Computed values

Q: What does r2SCAN meta-GGA give for CsRbNiH4 [I-4m2] (on the lattice of CsRbPdH4)?
A: The average electron effective mass is 0.66 mₑ.

Task: estimate the DFT (PBEsol) result for K5CuAs2 [R-3m].
Answer: average electron effective mass 0.20 mₑ

Q: What does r2SCAN meta-GGA give for Al4ZrTi2O12 [R-3] (+3% uniaxial strain along [11-20])?
A: The average electron effective mass is 2.66 mₑ.

Q: What does DFT-LDA give for La4SnPbO10 [P2/m] (+4.5% uniaxial strain along [010])?
A: The average electron effective mass is 0.33 mₑ.

Q: What does HSE06 hybrid DFT give for Ga4P3As [R3m]?
A: The average electron effective mass is 0.31 mₑ.

Task: estimate the BEEF-vdW result for Ag2CuPO4 [P1] (+0.8% uniaxial strain along [001]).
Answer: average electron effective mass 0.91 mₑ

Q: What does r2SCAN meta-GGA give for CsKNa2Te2 [I-4m2]?
A: The average electron effective mass is 0.25 mₑ.

Q: What does DFT (PBEsol) give for SnSiO4 [Cc]?
A: The average electron effective mass is 0.54 mₑ.

Task: estimate the HISS result for cubic BaZrO3 [Pm-3m] (-3% biaxial strain in the (110) plane).
Answer: average electron effective mass 0.47 mₑ

Task: estimate the DFT-LDA result for C2H6Zn [P2_1/c].
Answer: average electron effective mass 1.04 mₑ

Task: estimate the DFT (PBEsol) result for Pb7S3Se3Te [R3m] (remark: doubtful: the gap is so narrow that the bands may be inverted).
Answer: average electron effective mass 0.11 mₑ

Task: estimate the r2SCAN meta-GGA result for Cd2Be4Se3Te3 [P3m1].
Answer: average electron effective mass 0.20 mₑ

Q: What does r2SCAN meta-GGA give for delafossite AgScO2 [R-3m]?
A: The average electron effective mass is 0.60 mₑ.

Task: estimate the rVV10 result for 2H-WS2.
Answer: average electron effective mass 0.56 mₑ

Q: What does SCAN+rVV10 give for Li2HgGeS2Se2 [Fmm2] (-1% biaxial strain in the (001) plane)?
A: The average electron effective mass is 0.19 mₑ.

Q: What does DFT-LDA give for CsF [Fm-3m] (on the lattice of TlF)?
A: The average electron effective mass is 0.48 mₑ.

Task: estimate the r2SCAN meta-GGA result for Ga2Al3AsSb4 [Cm] (-1% uniaxial strain along [010]) (remark: doubtful).
Answer: average electron effective mass 0.16 mₑ

Q: What does HSE06 hybrid DFT give for RbKCu4Cl4I2 [Pm]?
A: The average electron effective mass is 0.37 mₑ.

Task: estimate the DFT (PBEsol) result for KAu2P [I-42d] (-0.75% biaxial strain in the (001) plane) (remark: doubtful).
Answer: average electron effective mass 0.10 mₑ

Task: estimate the GLLB-SC result for In2CS [I-42d] (+1.5% uniaxial strain along [110]).
Answer: average electron effective mass 0.09 mₑ

Task: estimate the MS0 result for C6N6S3 [P2_1] (at 2 GPa).
Answer: average electron effective mass 1.23 mₑ

Task: estimate the DFT (PBEsol) result for BaSrHf2O6 [P4/mmm].
Answer: average electron effective mass 0.46 mₑ

Task: estimate the r2SCAN meta-GGA result for CsSrCO3F [P-6m2].
Answer: average electron effective mass 0.53 mₑ

Q: What does HLE16 give for BaSeI [Immm] (remark: doubtful)?
A: The average electron effective mass is 1.48 mₑ.

Task: estimate the rev-vdW-DF2 result for alpha-SnSe.
Answer: average electron effective mass 0.16 mₑ

Q: What does rVV10 give for CS2 [P4_2/mnm]?
A: The average electron effective mass is 1.04 mₑ.

Q: What does DFT (PBEsol) give for Nb2Co2SiGe [P-4m2] (-2.4% uniaxial strain along [001])?
A: The average electron effective mass is 0.20 mₑ.

Task: estimate the rev-vdW-DF2 result for W2Mo2S2Te5Se [Cm] (+1.5% biaxial strain in the (001) plane).
Answer: average electron effective mass 0.67 mₑ

Task: estimate the r2SCAN meta-GGA result for Be2Zn3S4Te [R3m].
Answer: average electron effective mass 0.24 mₑ

Task: estimate the DFT (PBEsol) result for davemaoite (CaSiO3) [Pm-3m] (-1.5% biaxial strain in the (001) plane).
Answer: average electron effective mass 0.40 mₑ

Task: estimate the rev-vdW-DF2 result for Ga5Al3Te3Se5 [P3m1] (at 0.5 GPa) (remark: doubtful).
Answer: average electron effective mass 0.12 mₑ

Task: estimate the TASK result for H4PbNCl3 [R3].
Answer: average electron effective mass 0.55 mₑ